Simulation summary

Crystal	Symmetry	System	Functional	Remark	Result	experimental value
SrRh$_2$Sn$_2$	I4/mmm, tetragonal	(101) surface, 12.3 Å thick film	LDA	-	DOS near E$_F$ (about ±0.2 eV) 0.656 states/eV per atom	-
Ag$_2$ZnSiS$_4$	Pc, monoclinic	As replacing S (As$_{\mathrm{S}}$) (site 2 of 4), 1-in-16 replacement	OFR2	-	computed width of the largest electronic gap close to E$_F$ 1.178 eV; computed energy gap between occupied and unoccupied states 0.322 eV	undoped Ag2ZnSiS4 (monoclinic, Pc): band gap 3.28 eV (direct)
CuAsTe3	Cmc21	(100) surface, 8.5 Å film	r2SCAN	-	surface energy per unit area 0.14 J/m²	-
La$_4$Ir$_3$Cu	Pmm2, orthorhombic	neutral Cu-on-Ir antisite (Cu$_{\mathrm{Ir}}$) (site 2 of 3), 32-atom supercell	HSE06	-	DOS near E$_F$ (about ±0.4 eV) 0.528 states/eV per atom	-
InAl$_3$As$_3$Sb	C2, monoclinic	neutral As-on-Al antisite (As$_{\mathrm{Al}}$) (next to 2 As and 2 Sb), 48-atom supercell	r²SCAN+rVV10	-	computed width of the largest electronic gap close to E$_F$ 0.523 eV; computed energy gap between occupied and unoccupied states 0.139 eV	-
Ca$_2$AgAu$_3$Ge$_2$S$_4$Se$_4$	P2, monoclinic	-	PET-MAD-S 1.6 (machine-learned potential)	-	V/N 25.1 Å3/atom	-
Al6N5As	P31m	-	PBEsol	doubtful	direction-averaged hole mass m$_h$ (harmonic mean) 1.605 m₀	-
ScNiC2	-	(100) film, about 8 Å thick, with Cu for the outermost Ni	HSE06	-	magnetic moment per atom 0.04 Bohr magnetons per atom	-
Hg$_3$S$_2$Se	Cc, monoclinic	(010) surface, 12.7 Å thick film	Stillinger-Weber (force field)	-	surface energy per unit area 0.60 J/m²	-
Ca2IrPtSn4	Amm2	-	r²SCAN+SOC	doubtful: it includes the strain energy of another functional's geometry	heat of formation -0.69 eV/atom	-
Heusler DyPd2Sn	-	point defect In_{Sn}, 1-in-8 replacement	PBEsol	-	lattice parameter along the a axis 6.691 angstrom; avg. dopant–NN distance (8 neighbors) 2.897 angstrom; relative change in volume per atom 0.087 %	-
Y3Au2Zn	P4/mmm	(110) surface, 5.0 Å film	HSE06	-	computed electronic band gap 0.00 eV	-
CoAg$_2$Cu$_2$	I4/mmm, tetragonal	-	EAM (force field)	-	bulk modulus B$_0$ 119 GPa	-
Sn5S6	C2/m	(010) surface, 5.6 Å film	BEEF-vdW	-	workfunction 5.07 eV	-
HfPdZn$_4$	P4/mmm, tetragonal	-	HISS	-	DOS near E$_F$ (about ±0.2 eV) 0.372 states/eV per atom	-
HfTi3C2N2	R3m	-	PBEsol	without LO-TO splitting	ω$_{max}$(Γ) 701 cm⁻¹	-